Simulation summary

Calculations on the gas-phase protolysis AlCl3 + CH3C(O)OH → Al(CH3C(O)O)Cl2 + HCl with ωB97X-D3(BJ) yield a Al-Cl distance (reacting bond in the first reactant) of 2.07 Å, a Al-Cl Mayer bond order (reacting bond in the first reactant) of 1.27, a Hirshfeld charge on the Al in the first reactant of 0.54 e, a H-O distance (reacting bond in the second reactant) of 0.97 Å and a H-O Mayer bond order (reacting bond in the second reactant) of 0.95.
Calculations on the gas-phase ligand exchange AlHCl2 + AlH3 → 2 AlH2Cl with ωB97X-D3(BJ) yield a Al-Cl distance (reacting bond in the first reactant) of 2.08 Å, a Al-Cl Mayer bond order (reacting bond in the first reactant) of 1.23, a Hirshfeld charge on the Al in the first reactant of 0.54 e, a Al-H distance (reacting bond in the second reactant) of 1.59 Å, a Al-H Mayer bond order (reacting bond in the second reactant) of 0.95 and a Hirshfeld charge on the Al in the second reactant of 0.49 e.
Calculations on the post-reactive complex for Rh(CH3)Cl2 + Al(CH3)3 → Rh(CH3)2Cl + Al(CH3)2Cl (ligand exchange, gas phase) (triplet electronic state) with ωB97X-D3(BJ) yield a Al-Cl distance (bond that the reaction forms) of 2.29 Å and a Al-Cl Mayer bond order (bond that the reaction forms) of 0.61.
Calculations on the pre-reaction complex of the gas-phase ligand exchange VCl4 + AlH(CH3)2 → VHCl3 + Al(CH3)2Cl (spin-1/2 state) with ωB97X-D3(BJ) yield a Al-Cl distance (bond that the reaction forms) of 2.62 Å and a Al-Cl Mayer bond order (bond that the reaction forms) of 0.24.